Calculated properties

Within r²SCAN, Sc8OS3 (space group R-3m) is found to have a number of electrons in occupied 3d states per Sc atom of 1.8, a mean energy of the filled scandium 3d states measured from the Fermi level of -1.77 eV, a number of electrons in occupied 2p states per O atom of 5.0, a mean energy of the filled oxygen 2p states measured from the Fermi level of -6.46 eV, a number of electrons in occupied 3p states per S atom of 4.7 and a mean energy of the filled sulfur 3p states measured from the Fermi level of -5.60 eV.
Cs3Al2P3 (space group P21/m) was studied in r2SCAN+rVV10, where its G-modulus equals 17.0 GPa, its Young's modulus E equals 42.3 GPa, its ν equals 0.24, its mass per unit volume equals 3.87 g cm⁻³, its hydrostatic bulk modulus equals 27.7 GPa and its universal anisotropy index A^U equals 0.79.
Ba4Cu3SnO9 (space group Pm-3n) was studied in r²SCAN, where its bulk elastic modulus equals 123 GPa.
Within r²SCAN, Sc2MoGa5 (space group I4mm) is found to have a wavelength at the reflectance minimum of 620 nm and a minimum reflectance of the dip of 51 %.